VPd6In in P4/mmm was studied in PET-OMat-S (machine-learned potential), where its bulk modulus B equals 157 GPa. Within DFT-PBEsol, Sn7C in Pmm2 (-0.75% uniaxial strain along [001]) is found to have a volume of 29.0 Å^3/atom.